1. SrNi3Al2 (P6/mmm, hexagonal), substitutional indium impurity at the aluminum site, 1 in every 12 substituted: r2SCAN+SOC density of states within about 0.4 eV of the Fermi energy 0.425 states/eV per atom